Simulation summary

Within transition-state theory on ωB97M-V//r²SCAN+rVV10, the reaction SiCl2(g) + H* → SiHCl2* (insertion in a surface bond) at a surface Ge atom on H-covered Ge(111) (1.25 nm² cell) (remark: not checked against measurements) is found to have a log10(rate/s⁻¹) per free site from the gas at 1 Torr, 300 °C of -1.9, a log10(rate/s⁻¹) per free site from the gas at 1 Torr, 400 °C of -1.4, a log10(rate/s⁻¹) per free site from the gas at 1 Torr, 500 °C of -1.0, a log10 of the rate coefficient in s⁻¹ for crossing the barrier out of the adsorbed state at 300 °C of 6.7, a log10 of the rate coefficient in s⁻¹ for crossing the barrier out of the adsorbed state at 400 °C of 7.5 and a log10 of the rate coefficient in s⁻¹ for crossing the barrier out of the adsorbed state at 500 °C of 8.1.